r2SCAN molecular dynamics gives the recoil ejection of Cl from the surface of Si(100)-(2×1), with one Cl on each dimer atom (kick 25° from the outward normal at a random open azimuth to the Cl atom, which has 1 Cl-Si bond to the surface and is outermost, 1.18 nm² cell at 0 K, one trajectory after a recoil of 5.119 eV) a gain in potential energy (at 12.07 fs) of 1.25 eV, a gain in potential energy (at 25.04 fs) of 2.45 eV, a gain in potential energy (at 44.82 fs) of 3.62 eV, a gain in potential energy (at 67.36 fs) of 4.13 eV and a gain in potential energy (at 95.19 fs) of 4.23 eV.
r2SCAN molecular dynamics gives one impact of a neutral 25 eV He atom on bare (100) face of W (target at 0 K, bombarded at normal incidence, line of incidence 0.53 Å from W in the surface plane and 1.73 Å from W 1.5 Å beneath it, depth zero at the highest host atom, negative on the vacuum side) (remark: one trajectory, not a mean) a gain in potential energy (at 0.4 fs) of 0.02 eV, a gain in potential energy (at 2.2 fs) of 0.09 eV, a gain in potential energy (at 4.1 fs) of 0.24 eV, a gain in potential energy (at 6 fs) of 1.35 eV, a gain in potential energy (at 8.5 fs) of 19.11 eV and a gain in potential energy (at 11.1 fs) of 2.95 eV.
r2SCAN molecular dynamics gives one impact of a neutral 4 eV Xe atom on bare (111) face of Pt (incidence angle 45° from the surface normal, impact parameters 1.71 and 0.47 Å to two top-layer Pt atoms, slab at 0 K, depth measured from the topmost host atom, positive inward) (remark: one trajectory, not a mean) a gain in potential energy (at 1.3 fs) of -0.06 eV, a gain in potential energy (at 27.2 fs) of -0.09 eV, a gain in potential energy (at 53.7 fs) of -0.11 eV, a gain in potential energy (at 80.2 fs) of -0.04 eV, a gain in potential energy (at 107.2 fs) of 0.27 eV and a gain in potential energy (at 136.2 fs) of 1.29 eV.
r2SCAN molecular dynamics gives one impact of a neutral 5 eV H atom on rearranged form of amorphous SiO2 with F (incident along the normal, on a line that passes 0.56 Å from F 1.4 Å below the top and 0.92 Å from Si 2.3 Å below the top, slab at 0 K, depths below the host's highest atom, negative above it) (remark: one trajectory, not a mean; a learned potential made the glass) a gain in potential energy (at 86.6 fs) of 0.81 eV.